A neutral O vacancy (3-fold site) in SnSiO4 (space group P-421m) (24-atom cell, from the pure elements) was studied in LDA, where its energy of formation equals 4.88 eV.
Within PBEsol, a neutral silver interstitial (Ag_i) in 4H hexagonal Ag (36-atom host supercell, chemical potentials taken from the elemental phases) (remark: doubtful) is found to have an energy of formation of 3.94 eV.
Within PBE+D3, a neutral phosphorus-site vacancy (V_P) in ordered GaAs0.75P0.25 (space group P-43m, #215) (32-atom host supercell, chemical potentials taken from the elemental phases) (remark: doubtful: it includes the strain energy of another functional's geometry) is found to have an energy of formation of 3.32 eV.
Within r2SCAN, a neutral germanium-site vacancy (V_Ge) in zinc-blende Si0.5Ge0.5 (54-atom host supercell, Ge-rich regime) (remark: doubtful) is found to have an energy of formation of 3.43 eV.
A neutral Ga vacancy in InGaPSb (space group R3m) (28-atom cell, from the pure elements) was studied in PBEsol, where its energy of formation equals 0.58 eV.
A neutral silicon-site vacancy (V_Si) in ordered Ge0.75Si0.25 (space group P-6m2, #187) (32-atom host supercell, Si-rich regime) was studied in MACE-MPA-0 (machine-learned potential), where its energy of formation equals 1.91 eV.
Within SevenNet-l3i5 (machine-learned potential), a neutral tantalum-site vacancy (V_Ta) (site 1 of 2) in ordered Ta0.6Nb0.4C (space group R-3m, #166) (40-atom host supercell, chemical potentials taken from the elemental phases) is found to have an energy of formation of 4.04 eV.
Within PBE, a neutral phosphorus-on-arsenic antisite (P_As) (site 1 of 3) in ordered InP0.25As0.75 (space group R3m, #160) (32-atom host supercell, chemical potentials taken from the elemental phases) is found to have an energy of formation of 0.00 eV.